Simulation summary

According to MACE-MPA-0 (machine-learned potential), GaAl3O6 in R3 (-0.75% biaxial strain parallel to (0001)) has a lowest optical phonon at the zone centre (negative if imaginary) of 212.5 cm⁻¹.
At the DFT (PBEsol) level, ScLuF6 in P2/m shows a lowest optical phonon at the zone centre (negative if imaginary) of -76.58 cm⁻¹.
At the MACE-MPA-0+D3(BJ) (machine-learned potential) level, TaSbO5 in Pmmm shows a lowest optical phonon at the zone centre (negative if imaginary) of -65.11 cm⁻¹.
According to DFT (PBEsol), hexagonal CdTe in P63mc ([1-100] axis strained uniaxially by +0.5%) has a lowest optical phonon at the zone centre (negative if imaginary) of 27.49 cm⁻¹.
According to PET-OMAD-S+D3(BJ) (machine-learned potential), zinc blende ZnS in F-43m (+2% equibiaxial strain in (111), other strain components zero) has a lowest optical phonon at the zone centre (negative if imaginary) of 271.4 cm⁻¹.
According to r2SCAN meta-GGA, KRbAu2 in Fm-3m has a lowest optical phonon at the zone centre (negative if imaginary) of 35.13 cm⁻¹.
At the SevenNet-0+D3(BJ) (machine-learned potential) level, BaZr2O5 in C2/m shows a lowest optical phonon at the zone centre (negative if imaginary) of 20.49 cm⁻¹.
At the DFT (PBE) level, WSiC2 in P3m1 (+2.25% biaxial strain parallel to (0001)) shows a lowest optical phonon at the zone centre (negative if imaginary) of 157.7 cm⁻¹.
According to PBE+D3(BJ), La2Cl3I3 in Amm2 ([100] axis strained uniaxially by +1.5%) has a lowest optical phonon at the zone centre (negative if imaginary) of 47.63 cm⁻¹ and a mean electronic relative permittivity of 5.032.
At the vdW-DF-cx level, Li2Sr in Fd-3m shows a lowest optical phonon at the zone centre (negative if imaginary) of 101.2 cm⁻¹.
At the PET-MAD-S 1.6 (machine-learned potential) level, NbMo2N3 in P-6m2 shows a lowest optical phonon at the zone centre (negative if imaginary) of 90.01 cm⁻¹.
According to PET-MAD-S 1.6 (machine-learned potential), W4Ge3Si5 in Cm has a lowest optical phonon at the zone centre (negative if imaginary) of 109.5 cm⁻¹.